Simulation summary

When the monoclinic ScNb3O9 (11-2) surface (P2_1/m, #11) is calculated with r²SCAN, the surface energy is 0.7 J/m².